## SrCd2As2 in P-3m1
r²SCAN+rVV10 results
net moment: 0.00 μB per atom